First-principles data

| formula | system | functional | remark | Ir-C bond length in the transition state (breaking bond) [Å] | transition-state C–H distance for the bond being formed [Å] | modulus of the imaginary harmonic frequency of the transition structure on a rigid slab [1/cm] | net adsorbate charge at the transition state from Bader analysis [e] | zero-point energy correction to the forward activation energy [eV] |
|---|---|---|---|---|---|---|---|---|
| reaction Ir(MeCp)(cod)* + H* → Ir(cod)* + MeCpH* on Ir(111) | MeCpH: 1-methylcyclopentadiene, cod: 1,5-cyclooctadiene | rev-vdW-DF2 | the saddle is only one stage's, and another may be higher; DFT didn't follow the whole path | 2.19 | 1.38 | 590 | 0.16 | -0.01 |